compound & symmetry & theory & result \\
\hline
HfTiCu4 & Cmmm & r2SCAN & second-order elastic constant C11 284 GPa; second-order elastic constant C12 117 GPa; second-order elastic constant C13 39.9 GPa; second-order elastic constant C22 222 GPa; second-order elastic constant C23 116 GPa; second-order elastic constant C33 284 GPa \\
Mg2Rh4AlSi & P4/mmm & r2SCAN & second-order elastic constant C11 323 GPa; second-order elastic constant C12 126 GPa; second-order elastic constant C13 112 GPa; second-order elastic constant C33 332 GPa; second-order elastic constant C44 95.9 GPa; second-order elastic constant C66 113 GPa \\